| Compound | Space group | Case | Method | Remark | Result | experiment |
|---|---|---|---|---|---|---|
| zirconium oxide (Zr3O2) | P6_3/mmc, no. 194 | no spin | r2SCAN+rVV10 | - | density 7.07 g/cm³; cohesive energy 6.97 eV/atom; states at Fermi level 0.233 per eV per atom | - |
| Sc2ZrCo | Pnma | - | DFT (PBEsol) | - | density 5.13 g/cm³; energy above competing phases 16 meV/atom; states at Fermi level 1.17 per eV per atom | - |
| TaMoSe2S2 | P-6m2, no. 187 | - | r2SCAN+D4 | the magnetic order is undecided | net magnetic moment 0.11 μB per atom | - |
| radium zirconium sulfide (Ra2ZrS4) | Pnma, no. 62 | (011) surface plane | r2SCAN meta-GGA | - | surface energy 0.39 J/m² | - |
| CuAu-type NbIr | - | - | r2SCAN meta-GGA | - | density 14.95 g/cm³; energy above competing phases -1 meV/atom; cohesive energy 7.37 eV/atom; states at Fermi level 0.75 per eV per atom | density 15.2 g/cm³ (L1_0) |
| In4GeS4 | Pa-3, no. 205 | carbon-on-germanium substitution (C(Ge)) | the study of a defect (r2SCAN, against HSE06's band edges) | - | defect's formation energy in mid-gap, under the growth that favours it 2.76 eV | - |
| Y7SbS5 | Cmcm, no. 63 | - | DFT (PBEsol) | - | volume 22.1 Å³ per atom | - |
| calcium rhodium silicide (Ca2RhSi2) | C2/m, no. 12 | - | r2SCAN meta-GGA | - | formation energy -0.76 eV per atom | - |